Computed values

kotoite-type cadmium orthoborate by r²SCAN => mean onsite force constant of the cadmium atoms 141 N/m, mean onsite force constant of the boron atoms 574 N/m, mean onsite force constant of the oxygen atoms 292 N/m
rhombohedral SrLaSbTe in R3m, rhombohedral by r²SCAN and r²SCAN+rVV10 (remark: signs depend on the cell's orientation) => Pockels coefficient r$_{33}$ -2.10 pm/V, Pockels coefficient r$_{13}$ -1.67 pm/V, Pockels coefficient r$_{51}$ -0.85 pm/V, Pockels coefficient r$_{22}$ -0.72 pm/V
SrGaGeH in P3m1, at 300 K by r²SCAN => heat-carrier mean free path (median) 30 nm, median group speed of heat-conducting phonon modes 2.3 km/s, τ$_{median}$ of heat-conducting phonons 12 ps
monoclinic thallium zinc phosphate in P2$_1$, monoclinic by r²SCAN => elastic constant C$_{44}$ 23.9 GPa, elastic constant C$_{55}$ 20.1 GPa, elastic constant C$_{66}$ 16.3 GPa, elastic constant C$_{15}$ -3.1 GPa, elastic constant C$_{25}$ 4.9 GPa, elastic constant C$_{35}$ -4.0 GPa